DFT results

## CuAgZnSnS4 (space group I-4)
PET-MAD-S 1.6 (machine-learned potential) results
lowest zone-center optical phonon frequency (negative if imaginary): 52.56 cm-1